| crystal | symmetry | case | functional | result |
|---|---|---|---|---|
| intermetallic Zr6Fe7 | R-3m, No. 166 | (10-11) surface plane, 4.2 Å film | r²SCAN | DOS within ~0.2 eV of EF 1.026 states/eV per atom; degree of spin polarisation around EF -30.50 %; highest spin magnetic moment among all atomic sites 2.704 μB |
| titanium niobium carbide (TiNb2C) | P6_3/mmc, No. 194 | (10-10) surface plane, 5.3 Å film | r2SCAN+SOC | DOS within ~0.2 eV of EF 0.799 states/eV per atom |
| NbGe | - | (001) film, about 10 Å thick, with Mn for the outermost Nb | HSE06 | DOS within ~0.2 eV of EF 0.352 states/eV per atom; degree of spin polarisation around EF 10.00 %; highest spin magnetic moment among all atomic sites 4.153 μB |
| Ti2GeN | R-3m, No. 166 | (11-20) surface plane, 7.5 Å film | r2SCAN+SOC | DOS within ~0.2 eV of EF 0.636 states/eV per atom |
| intermetallic Ti2Ga3 | P4/m, No. 83 | (100) surface plane, 21.7 Å film | r2SCAN+SOC | DOS within ~0.2 eV of EF 0.527 states/eV per atom |
| intermetallic Rh5Co | P-3m1, No. 164 | (10-10) surface plane, 9.2 Å film | AM05 | DOS within ~0.2 eV of EF 1.610 states/eV per atom; degree of spin polarisation around EF -7.94 %; highest spin magnetic moment among all atomic sites 1.790 μB |
| intermetallic Au2SnBi | Pmmn, No. 59 | - | HISS | DOS within ~0.2 eV of EF 0.348 states/eV per atom |
| intermetallic Sc2RhPd | P4/mmm, No. 123 | - | vdW-DF-cx | DOS within ~0.2 eV of EF 0.578 states/eV per atom; ⟨vF⟩ 5.175 10⁵ m/s |